compound & symmetry & functional & result \\
\hline
CdI2-type HfS$_{2}$ & - & a calculation of effective masses (r2SCAN on HSE06+D3's structure, without spin-orbit coupling) & mean hole mass 0.65 mₑ; hole mass in the lightest direction 0.26 mₑ; hole mass in the heaviest direction 2.49 mₑ; density-of-states mass of the holes 1.65 mₑ; holes' distance to the next band at their edge 0.28 eV; holes' least distance to the next band, among the states near their edge 0.25 eV \\
ScInS3 & I41/amd & r2SCAN, averaged at 300 K, over all directions & mean hole mass 3.24 mₑ \\
Sr$_{16}$Rh$_{8}$Ta$_{7}$SbO$_{48}$ & I4/m, #87 & r2SCAN, without spin-orbit coupling, averaged at 300 K, over all directions & mean hole mass 2.46 mₑ \\
wurtzstannite Cu$_{2}$CdGeS$_{4}$ & - & r2SCAN, averaged at 300 K, over all directions & mean hole mass 1.03 mₑ \\
CaGeSe$_{2}$ & P2$_{1}$/c, #14 & r2SCAN+rVV10, without spin-orbit coupling, averaged at 300 K, over all directions & mean hole mass 0.26 mₑ \\
BSe & R-3m & r2SCAN, averaged at 300 K, over all directions & mean hole mass 0.67 mₑ \\
ordered In$_{0.5}$Ga$_{0.5}$AlO$_{3}$ & C2/c, #15 & r2SCAN, averaged at 300 K, over all directions & mean hole mass 2.35 mₑ \\
Y$_{3}$BiS$_{6}$ & P2$_{1}$/m, #11 & r2SCAN+rVV10, without spin-orbit coupling, averaged at 300 K, over all directions & mean hole mass 1.49 mₑ \\